Simulation summary

formula & space group & case & method & net moment [μB per atom] \\
\hline
Mn$_{2}$Ir$_{4}$HgGe & #166 & (0001) biaxial strain, ε = +3% & PBE & 1.02 \\